DFT results

TiCrSi3C5 [P3m1]
functional: MS2
remark: doubtful: it includes the strain energy of another functional's geometry
formation enthalpy: 0.05 eV/atom

Nb₂Ta [C2/m]
functional: r2SCAN+SOC
formation enthalpy: 0.00 eV/atom

SrHfAu2 [P4/mmm]
functional: LDA
formation enthalpy: -0.54 eV/atom

Ga₂Al₃PBi₄ [R3m]
functional: OFR2
remark: doubtful: it includes the strain energy of another functional's geometry
formation enthalpy: -0.04 eV/atom

LaLuCu₂O₄ [P3̄m1]
functional: r2SCAN
formation enthalpy: -2.52 eV/atom

Na₂Li₃InO₄ [C2]
functional: r2SCAN
formation enthalpy: -1.68 eV/atom

ZrGeO4 [Cmmm]
functional: MACE-MPA-0 (machine-learned potential)
formation enthalpy: -2.56 eV/atom

Li₅Ni [P6̄2m]
functional: TPSS
formation enthalpy: 0.12 eV/atom

ZrAuRh [I4mm]
functional: HSE06
remark: doubtful: it includes the strain energy of another functional's geometry
formation enthalpy: -0.80 eV/atom

Ta₂W₃Mo₄ [P3̄m1]
functional: r2SCAN
formation enthalpy: -0.13 eV/atom

HfTiN2 [P-3m1]
functional: LAK
formation enthalpy: -1.71 eV/atom

SrCa₂Cd₃O₆ [C2/m]
functional: HSE06
formation enthalpy: -1.99 eV/atom

InLaYAl [F-43m]
functional: PBEsol
formation enthalpy: -0.45 eV/atom

BeZnSi₂Bi₄ [I4̄]
functional: HSE06
formation enthalpy: 0.23 eV/atom

BSiAsN4 [R3]
functional: AM05
remark: doubtful: it includes the strain energy of another functional's geometry
formation enthalpy: -0.45 eV/atom

Ta₂TiVN₄ [P4mm]
functional: r2SCAN
formation enthalpy: -1.28 eV/atom